Sr2Pt4Si3Sb (No. 115), 121Sb Mössbauer effect | r²SCAN | isomer shift at Sb nuclei (InSb standard) 0.93 mm/s | nuclear quadrupole coupling constant of antimony 8.12 mm/s | antimony electric field gradient (Vzz) -18.5 ×10²¹ V/m² | Sb-site field-gradient asymmetry parameter 0.00
Rb2VCl5 (Fmm2) | r2SCAN+U+rVV10 shifted to the HSE06 gap | direct absorption onset at α = 1 μm⁻¹ 3.49 eV | theoretical E_onset − Eg 0.47 eV | direct absorption onset at α = 10 μm⁻¹ 4.92 eV | linear absorption coefficient (direct transitions, 589 nm) 0.00 per μm | maximum theoretical PV efficiency for a 0.5-micrometer-thick absorber (direct absorption only) 0.7 %